Crystal & Case & Functional & Remark & Result \\
\hline
MoCl₅(ads) → MoCl₄(ads) + Cl(ads) on Mo(110) at an O precoverage of 10.7 nm⁻² & 1.12 nm² cell & RPBE//rev-vdW-DF2 & it may split as it lands; a ligand has nearly left the adsorbed molecule; the layer has a lower arrangement that the search missed; the layer rearranges into a higher form than its reference, and a lower one may exist; further bonds break past the saddle & reverse activation energy relative to the separately adsorbed products 2.02 eV \\
H₂* → 2 H* on EtCp/Ru(0001) at 1.3 EtCp nm⁻² & 1.59 nm² cell & optB88-vdW//rev-vdW-DF2 & the same calculation in rev-vdW-DF2 missed its lab check on clean surfaces' barriers & reverse activation energy relative to the separately adsorbed products 0.65 eV; transition-state energy relative to the gas-phase reactant -0.36 eV \\